formula & case & functional & remark & share of sites whose stable charge is -1 [%] & share of sites whose stable charge is +1 [%] \\
\hline
one H atom captured in an O vacancy in a-InGaMgO_x (In:Ga:Mg = 1:1:1) & 12 electron-trapping sites sampled, Fermi level at the CBM & HISS & a learned potential made the glass; not checked against measurements & 58 & 42 \\